Q: What does r2SCAN+rVV10 give for SrPuO<sub>8</sub>Te<sub>2</sub> (space group C2/m)?
A: The magnetic moment is 0.17 μB/atom.